Calculations on the gas-phase reaction TiF4(PMe3) → TiF4 + PMe3 with a collision-limit estimate on ωB97M-V//PBE0-D3(BJ) (remark: not checked against measurements) yield a log₁₀ of the upper-bound high-pressure-limit rate coefficient in s⁻¹ at 200 °C of 11.0, a log₁₀ of the upper-bound high-pressure-limit rate coefficient in s⁻¹ at 300 °C of 12.2 and a log₁₀ of the upper-bound high-pressure-limit rate coefficient in s⁻¹ at 400 °C of 13.0.

With rev-vdW-DF2, we obtain for TiI/Ti5Si3(0001) with mixed Si/Ti termination (remark: some starts fell apart, so it may be short-lived) a shortest Ti_ads–Ti_surf distance of 2.55 Å, a closest Ti(ads)–Si(surf) contact of 2.60 Å, a closest I(ads)–Ti(surf) contact of 2.89 Å and a r(Ti–I) within the adsorbate of 2.77 Å.

With ωB97M-V//ωB97X-D3(BJ), we obtain for the gas-phase ion-pair formation e⁻ + MgEt(NH2) → Mg(NH2)⁻ + C2H5⁺ + e⁻ (remark: not checked against measurements) a reaction threshold energy from thermochemistry at 0 K of 9.43 eV.

With DFT-r2SCAN, we obtain for an O atom (neighbours Ga at 1.83 Å (which has 4 O), Zn at 1.91 Å (3 O), In at 2.03 Å (3 O); 2.98 Å from the defect) at an O vacancy holding one H (charge 0; as H on metal; the missing O was bonded to 3 In and 1 Zn; nearest metals In at 2.1 Å, Zn at 2.3 Å, In at 2.5 Å, In at 2.8 Å and Ga at 3.0 Å) in a-InGaZnO4 (remark: a learned potential made the glass; this form is never the stable one in HSE06) a s-like net spin within the atom's PAW radius of 0.004 electrons and a p component of the local spin magnetization in the PAW sphere of 0.061 electrons.

With ωB97M-V/SMD//B3LYP-D4, we obtain for the transition state in the aqueous cleavage of the Y-O bond of Y(OH)2(H2O)-OSi(OH)3 (a cluster model of a silicate of Y) by water (3 further explicit waters, in pure water, hydrolysis; at this point: Y-O breaks) an Y–O(leaving group) Wiberg bond index of 0.08, an IAO partial charge of the central Y of 1.55 e and an IAO charge on the leaving O of -1.05 e.

Calculations on ZrO2 in the tetragonal P42/nmc structure with Ba replacing 3.12% of the cations, charge-balanced by vacancies on 1.56% of the O sites (epitaxially strained to the (111) plane of the polar phase at -1% biaxial strain, in its own lowest-energy orientation, single Zr31BaO63 SQS) with DFT (LDA) (remark: the same calculation in r2SCAN+rVV10 missed its lab check) yield an energy above the polar Pca2_1 film of 3.0 meV per formula unit.

Calculations on a Ni-for-Ga substitution in monoclinic gallium sesquioxide (charge state 0, total spin 1/2, Ga site with CN = 6 (avg. Ga–O 2.00 Å), point group ≈ C1) with r2SCAN on HSE06 geometries yield a summed spin population Σρ(Ga) of 0.01 electrons, a summed spin population Σρ(Ni) of 0.88 electrons and a summed spin population Σρ(O) of 0.12 electrons.

With one-shot HSE06 on r2SCAN+rVV10 orbitals and geometries, we obtain for a slab model of the monoclinic Hf0.5Zr0.5O2 (-111) surface (P21/c, free-standing, 5 cation layers) (Hf and Zr occupying alternate planes, O adatoms in a peroxide configuration, 4 per side per 44 Å² surface cell) (remark: not checked against measurements) a surface energy per unit area (mean of both faces, relative to the crystal and free O2 at 0 K) of 2.28 J m-2, an energy measured from the monoclinic (P21/c) bulk and a reservoir of free O2 at 0 K of 624.7 meV per cation, a surface peroxide formation energy E_f per extra O atom (bare slab reference, O2 reservoir, negative if favorable) of 0.819 eV and an ionization potential change ΔI compared with the bare slab (bulk valence band top to vacuum level, both faces averaged) of 1.66 eV.

Calculations on the CH4 adsorbate on Ru(0001) with detailed balance with unit sticking on rev-vdW-DF2 (remark: this method missed its lab check on binding energies) yield a log10(kd/s⁻¹) for desorption at 200 °C of 11.4, a log10(kd/s⁻¹) for desorption at 300 °C of 11.4 and a log10(kd/s⁻¹) for desorption at 400 °C of 11.4.

With DFT-r2SCAN, we obtain for a Sn-for-B substitution in zinc blende boron monophosphide a nearest-neighbour Sn–P distance, charge state +1 of 2.30 Å and a Sn dopant offset from the lattice site at q = +1 of 0.05 Å.

With detailed balance with unit sticking on RPBE//rev-vdW-DF2, we obtain for the C2H2 adsorbate on Co(0001) (remark: the same calculation in rev-vdW-DF2 missed its lab check on binding energies) a log10(kd/s⁻¹) for desorption at 200 °C of -4.8, a log10(kd/s⁻¹) for desorption at 300 °C of -1.1 and a log10(kd/s⁻¹) for desorption at 400 °C of 1.6.

Calculations on the reaction IrH(PF3)4(g) + 9/2 O3(g) → Ir(s) + 4 POF3(g) + 9/2 O2(g) + 1/2 H2O(g) with RPBE//rev-vdW-DF2 (remark: this method missed its lab check, putting depositions too far uphill) yield an electronic energy of reaction of -16.41 eV, a reaction free energy ΔG(T = 200 °C, pi = 1 bar for each gas) of -18.60 eV, a reaction free energy ΔG(T = 300 °C, pi = 1 bar for each gas) of -19.07 eV and a reaction free energy ΔG(T = 400 °C, pi = 1 bar for each gas) of -19.52 eV.

Calculations on adsorbed Re cluster of size n = 2 on W(110) (most stable configuration found, no reaction with the surface) with r2SCAN+rVV10 (remark: this method missed its lab check) yield a binding energy per atom relative to isolated adatoms (positive = bound) of -0.08 eV, an adatom detachment energy (one atom, final state an isolated adatom) of -0.15 eV, an energy per metal atom referenced to the bulk phase of the metal of 1.08 eV and an average energy per atom needed to remove all atoms of the cluster from the surface to vacuum as free atoms of 6.88 eV.

Calculations on the gas-phase ion-pair formation e⁻ + SnH3(SMe) → SnH2(SMe)⁺ + H⁻ + e⁻ with r2SCAN-D4//ωB97X-D3(BJ) (remark: not checked against measurements) yield a reaction threshold energy from thermochemistry at 0 K of 9.35 eV.

Calculations on the ligand transfer F* + BCl3 → Cl* + BFCl2, which hands Cl to a top Zr atom (originally bonded to 5 F and 3 O) on fluorinated m-ZrO2(-111) with 18.0 F/nm² (A = 1.33 nm² per surface cell) with RPBE//r2SCAN+rVV10 (remark: r2SCAN+rVV10 missed its lab check on barriers; a higher saddle may lie on the way; the starting site has a lower form; the surface is metastable, as it has a lower form; this method's largest rise lies between other states) yield an intrinsic activation energy (relative to the adsorbed reactant) of 1.08 eV, a TS energy relative to separated reactants of 1.43 eV and a reverse activation energy from an intermediate of -0.02 eV.

With B3LYP-D4/C-PCM with 12 explicit outer waters, we obtain for aqueous [Sn(NH3)(H2O)5]²⁺ (pentagonal pyramidal, singlet) an average Sn–N(NH₃) bond distance of 2.311 Å, a mean Sn–O(aqua) distance of 2.628 Å, a count of donated hydrogen bonds to outer-sphere water of 10 and a number of hydrogen bonds accepted from outer-sphere water molecules of 3.